(11-20) face of alpha-AlF3, reaction Al* + F* + CH4(g) → Al(CH3)* + HF(g) at a top Al atom (originally bonded to 5 F), 1.39 nm² surface cell; rev-vdW-DF2//r2SCAN+rVV10 (remark: not checked against measurements); energy of reaction for ligand uptake 1.75 eV
fluorinated α-Al2O3(0001), with 15.3 F per nm², reaction Al(acac)2* + F* + Hacac(g) → Al(acac)3* + HF(g) at a top Al atom (originally bonded to 3 O and 3 F), 1.37 nm² cell; RPBE//r2SCAN+rVV10 (remark: not checked against measurements; a state may be metastable); energy of reaction for ligand uptake 1.09 eV